* (101) HfPdZn4 surface (space group P4/mmm), t_film = 11.5 Å: DFT-r2SCAN near-Fermi-level density of states (DOS, window half-width ≈ 0.2 eV) 0.501 states/eV per atom